Simulation summary

formula; case; theory; remark; ¹⁷O quadrupole coupling C_Q (eQV_zz/h) [MHz]
a-InGaZnO4 cooled at a rate of 270 × 10¹² K/s; O atom (bonded to 3 In and 1 Zn at 2.09 to 2.19 Å), quenched structure 7, no defects; LAK on r²SCAN geometries; "such values missed their lab check; a learned potential made the glass"; 1.27